{"formula": "ScHf₂Ti₅N₈", "sg": "I4/mmm, #139", "xc": "r2SCAN", "total magnetic moment per atom [μB/atom]": 0.00}
{"formula": "ThBe2H2", "sg": "P6/mmm", "xc": "r2SCAN", "total magnetic moment per atom [μB/atom]": 0.00}
{"formula": "Tl2Pb5F12", "sg": "I4/mmm", "xc": "r²SCAN+rVV10", "total magnetic moment per atom [μB/atom]": 0.00}
{"formula": "Li₂WO₄·H₂O", "sg": "P1, #1", "xc": "PBEsol", "total magnetic moment per atom [μB/atom]": 0.00}
{"formula": "Zr₁₂IrSb₃", "sg": "P1, #1", "xc": "r2SCAN", "total magnetic moment per atom [μB/atom]": 0.00}
{"formula": "Nb₂Cd", "sg": "Fmmm, #69", "xc": "PBE", "total magnetic moment per atom [μB/atom]": 0.00}
{"formula": "BaMgB2O5", "sg": "C2", "xc": "r2SCAN", "total magnetic moment per atom [μB/atom]": 0.00}
{"formula": "Au₂PbP₂", "sg": "Cmcm, #63", "xc": "r²SCAN+rVV10", "total magnetic moment per atom [μB/atom]": 0.00}